Calculated properties

The Al-N pair (Al on Cu's site and interstitial N) in Cu (space group Fm-3m) (108-site supercell, 3.23 Å apart, sharing 3 host neighbours, N beside 6 Cu) was studied in r2SCAN, where its minimum N-Cu distance equals 1.90 Å.